formula, space group, case, method, remark, result
tetragonal Ti₂VSi₂, "P4/mbm, No. 127", -, mBEEF, -, ΔH_f -0.68 eV per atom
orthorhombic Ta₆Cu₃Pd, "Amm2, No. 38", -, DFT (PBEsol), doubtful: it relaxed to a cell whose proportions differ from the given one's by over 8%, average DOS within approximately ±0.4 eV of the Fermi level 0.614 states/eV per atom; ΔE_mix vs. I4/mmm Ta₃Pd₂ and I4/mmm Ta₃Cu₂ -14.54 meV/atom
cubic Ti₂Co, "Fd-3m, No. 227", -, DFT (r2SCAN), -, average DOS within approximately ±0.4 eV of the Fermi level 1.115 states/eV per atom
orthorhombic C₂N₂H₅Cl, "Cmc2₁, No. 36", "2D slab, 1 monolayer", rev-vdW-DF2, -, computed energy band gap 4.82 eV